Simulation summary

| Crystal | Symmetry | Case | Functional | Remark | Result |
|---|---|---|---|---|---|
| the gas-phase ligand exchange NbHCl4 + SiH4 → NbH2Cl3 + SiH3Cl | - | - | transition-state theory with Eckart tunneling on PW6B95-D3(BJ)//ωB97X-D3(BJ) | not checked against measurements | log₁₀ of the second-order rate constant (cm³ molecule⁻¹ s⁻¹) in the infinite-pressure limit at 100 °C -24.8; log₁₀ of the second-order rate constant (cm³ molecule⁻¹ s⁻¹) in the infinite-pressure limit at 200 °C -22.4; log₁₀ of the second-order rate constant (cm³ molecule⁻¹ s⁻¹) in the infinite-pressure limit at 300 °C -20.8; log₁₀ of the second-order rate constant (cm³ molecule⁻¹ s⁻¹) in the infinite-pressure limit at 400 °C -19.7 |
| gaseous AsCl2(NiPr2) | - | name: dichloro(diisopropylamino)arsine | B2GP-PLYP-D3(BJ)//ωB97X-D3(BJ) | not checked against measurements | IE_v 8.51 eV; electron affinity (adiabatic) 1.27 eV; VDE (anion) 3.39 eV |
| zinc-blende GaAs | #216 | vacancy–Si defect pair (V_Ga–Si_Ga), charge 0, spin 1, about C1 symmetry, nucleus: As with 3 Ga at 2.45 to 2.46 Å, with the most spin | r2SCAN on HSE06 geometries | the ground state is unsure; the isotropic part lacks core polarization; in a test radical the isotropic part was over 25% off the all-electron value | A_iso(⁷⁵As) 134 MHz; axial hyperfine interaction parameter b for ⁷⁵As (where A∥ = a + 2b) 80.9 MHz |
| shorted metal-ferroelectric-metal structure of Pca2_1 Hf0.5Zr0.5O2(001) with Mo(110) as top and bottom electrodes | - | 8 cation planes thick, ordered alloy, bcc Mo strained to fit the film, abrupt single-domain model, polarization counted from cubic fluorite, with 1 O added for each outermost cation at its top interface, at the top electrode | PBEsol on r2SCAN+rVV10 geometries | the same calculation in r2SCAN+rVV10 missed its lab check; includes any change in the interface's bonding | ΔφBn on switching P from pointing toward the electrode to pointing away from it 0.24 eV |
| amorphous multicomponent oxide with In, Ga and Zn cations in a mole ratio of 5:1:3 | - | In atom (bonded to 5 O; to 6 O without the defect; 2.47 Å from the defect) at an O vacancy (charge +2; the missing O was bonded to 3 In and 1 Zn; nearest metals Zn at 2.1 Å, In at 2.5 Å, In at 2.6 Å, In at 2.8 Å and Zn at 3.1 Å) | LAK on r2SCAN geometries | such values missed their lab check, which had only other elements; a learned potential made the glass; includes a lasting rearrangement of the glass | indium-115 quadrupolar coupling C_Q -217 MHz |
| SiHI2 adsorbate on Ni/Si-terminated NiSi(111) with a preadsorbed Me-amd density of 1.9 nm⁻² | - | 1.54 nm² cell, Me-amd: N,N'-dimethylacetamidinate | optB88-vdW//rev-vdW-DF2 | the same calculation in rev-vdW-DF2 missed its lab check on clean surfaces; the layer rearranges into a higher form than its reference, and a lower one may exist; the search may have missed a lower arrangement of the layer | formation energy relative to HI(g), SiH4(g) and H2(g) -2.82 eV |
| β-Ga2O3 | - | Hg atom occupying a Ga lattice site, charge +1, spin 1, on the Ga site with 6 O at a mean 2.00 Å, about Cs symmetry, nucleus: Ga with 6 O at 1.91 to 2.13 Å, 3.19 Å from the atom with the most spin, mean of 2 alike | PBEsol on HSE06 geometries | the isotropic part lacks core polarization | A_iso(⁶⁹Ga) -16.3 MHz; ⁶⁹Ga anisotropic hyperfine parameter b (A∥ = a + 2b) -0.14 MHz |
| Ge substituting for Cu at the Σ5 (310)[001] symmetric tilt grain boundary in θ-CuAl2 | - | one solute atom per 0.91 nm² | PBEsol | not checked against measurements | Rice-Wang strengthening energy per solute atom (positive = strengthening, negative = embrittling), solute in its most stable site on either fracture surface -1.26 eV |
| amorphous In-Zn oxide (In:Zn = 1:5) | - | In atom (bonded to 4 O; to 5 O without the defect; 2.71 Å from the defect) at an O vacancy (charge +2; the missing O was bonded to 3 In and 1 Zn; nearest metals In at 2.3 Å, In at 2.4 Å, In at 2.7 Å, Zn at 2.8 Å and Zn at 3.2 Å) | r2SCAN | such values missed their lab check, which had only other elements; a learned potential made the glass | indium-115 quadrupolar coupling C_Q 211 MHz; EFG asymmetry parameter η 0.76 |
| single copper adatom on a pseudomorphic palladium monolayer on copper (111) | - | - | r2SCAN+rVV10 | the adatom is metastable, as it's lower once it enters or rearranges the surface; the adatom is partly embedded, or the surface buckles under it; the added element's arrangement is assumed | energy change when the adatom swaps with a surface atom -0.263 eV |
| interfacial diffusion of Pt at the Cu(111)/β-Si3N4(0001) coincidence interface | - | 9:1 lattice match, 0° rotation, strains of -0.3% and -0.3% in Si3N4 | r2SCAN | this method missed its lab check; an idealized interface | total activation energy for diffusion along [-101] 2.05 eV; total activation energy for diffusion along [1-21] 2.05 eV |
| gas-phase dissociative ionization e⁻ + CoCp(PMe3) → Co(PMe3) + Cp⁺ + 2 e⁻ | - | - | r2SCAN-D4//ωB97X-D3(BJ) | not checked against measurements; a ground state's spin is unsure | 0 K thermochemical limit for the reaction 12.19 eV |